First-principles data

crystal  space group  case  method  theoretical band gap [eV]
ThNi2Ge2 (thorium nickel germanide)  I4/mmm  (001) biaxial strain, ε = +0.75%  AM05  0.00